Simulation summary

Mercury substituting for cadmium (Hg_Cd) in Cd2O5Zn3 (R-3m, no. 166) (1 out of 8) was studied in r2SCAN, where its substitution energy equals 2.2 eV. Within SevenNet-l3i5 (machine-learned potential), chlorine substituting for oxygen (Cl_O) (site 1 of 2) in Mg2NbO6Sc (R3, no. 146) (1 out of 24) is found to have a substitution energy of 3.5 eV. Within HSE06, Ga substituting for Ge (site 2 of 3) in ZrNi6Ge6 (P-31m) (1 in 18) (remark: doubtful: it includes the strain energy of another functional's geometry) is found to have a substitution energy of -0.3 eV. Tin substituting for gallium (Sn_Ga) in chalcopyrite CuGaS2 (1 out of 8) was studied in AM05 (remark: doubtful: it includes the strain energy of another functional's geometry), where its substitution energy equals 1.8 eV. Within PBEsol, titanium substituting for yttrium (Ti_Y) in OSc6Y2 (Fm-3m, no. 225) (1 out of 8) is found to have a substitution energy of 0.2 eV. Within r2SCAN, lanthanum substituting for barium (La_Ba) in BaPt2Zn2 (I4/mmm, no. 139) (1 out of 5) is found to have a substitution energy of -0.8 eV. In substituting for Si in LaAu6Si2 (P4/mmm) (1 in 8) was studied in PBEsol, where its substitution energy equals 0.7 eV. Within r2SCAN+SOC, gallium substituting for aluminum (Ga_Al) in Al3Cu2Hf3Rh (P31m, no. 157) (1 out of 9) (remark: doubtful: it includes the strain energy of another functional's geometry) is found to have a substitution energy of 0.1 eV. Within BEEF-vdW, chromium substituting for aluminum (Cr_Al) in delafossite AlCuO2 (R-3m, no. 166) (1 out of 16) (remark: doubtful: it includes the strain energy of another functional's geometry) is found to have a substitution energy of 2.6 eV. Within SCAN+rVV10, germanium substituting for arsenic (Ge_As) in AsBi3S3 (P2_1/m, no. 11) (1 out of 4) (remark: doubtful: it includes the strain energy of another functional's geometry) is found to have a substitution energy of 1.0 eV. Iron substituting for vanadium (Fe_V) in B2Mg2Rh5V (P4/mbm, no. 127) (1 out of 4) was studied in HSE06, where its substitution energy equals 0.0 eV. Within HSE06, Cu substituting for Ni (11-fold site) in CaNi6As4 (P-6m2) (1 in 18) is found to have a substitution energy of 0.6 eV. Ta substituting for Nb in Ba4CaNb3O12 (Im-3m) (1 in 6) was studied in r2SCAN-L (remark: doubtful: it includes the strain energy of another functional's geometry), where its substitution energy equals -0.5 eV. Within BEEF-vdW, Cr substituting for Si in Zr2Si (I4/mcm) (1 in 8) (remark: doubtful: it includes the strain energy of another functional's geometry) is found to have a substitution energy of 3.3 eV. Magnesium substituting for indium (Mg_In) in L12 InPt3 (1 out of 8) was studied in MACE-MPA-0 (machine-learned potential), where its substitution energy equals -0.8 eV. Within HSE06, niobium substituting for molybdenum (Nb_Mo) (site 3 of 4) in Mo3Ta (P-1, no. 2) (1 out of 24) (remark: doubtful: it includes the strain energy of another functional's geometry) is found to have a substitution energy of 0.1 eV. Palladium substituting for ruthenium (Pd_Ru) in CeRuSi3 (I4mm, no. 107) (1 out of 5) was studied in HSE06 (remark: doubtful: it includes the strain energy of another functional's geometry), where its substitution energy equals 0.5 eV. Mercury substituting for gold (Hg_Au) in AuKSe (Cmcm, no. 63) (1 out of 8) was studied in optB88-vdW (remark: doubtful: it includes the strain energy of another functional's geometry), where its substitution energy equals 1.0 eV. Hf substituting for Ti in anatase TiO2 (I41/amd) (under -1% of biaxial strain in the (001) plane, 1 in 10) was studied in PET-MAD-S 1.6 (machine-learned potential), where its substitution energy equals -0.9 eV. Tantalum substituting for zirconium (Ta_Zr) in YZn9Zr2 (C2/m, no. 12) (1 out of 6) was studied in r2SCAN+SOC (remark: doubtful: it includes the strain energy of another functional's geometry), where its substitution energy equals 0.9 eV. Within PBEsol, Cd substituting for Mg in SrMgIn2Al (I-4m2) (1 in 5) is found to have a substitution energy of 0.1 eV. Se substituting for Sb (site 3 of 3) in Ga6AlAs4Sb3 (Cm) (1 in 9) was studied in PBEsol (remark: doubtful), where its substitution energy equals -0.3 eV. Within PBEsol, silver substituting for platinum (Ag_Pt) (6-fold site) in Pt2RbS3 (R-3m, no. 166) (1 out of 8) is found to have a substitution energy of 2.1 eV. Within r2SCAN, As substituting for Se (next to 1 Ta and 2 W) in a sheet of TaWS2Se2 (1 in 12) is found to have a substitution energy of 1.6 eV.